Computed values

When Fe substituting for V in A15 V3Pt [Pm-3n] (1 in 24) is calculated with DFT (r2SCAN) (remark: doubtful), the electronic DOS in a window of about ±0.4 eV centered on the Fermi energy is 1.014 states/eV per atom, the spin polarization near EF is -2.01 %, the total spin magnetic moment of the cell is 1.723 μ_B and the highest spin moment of any atom is 2.868 μ_B.